Simulation summary

At the r2SCAN0 level, Tl3VSe3S in R3m (remark: doubtful: it includes the strain energy of another functional's geometry) shows an energy of mixing from Tl3VSe4 and Tl3VS4 in the I-43m structure of -1.673 meV/atom.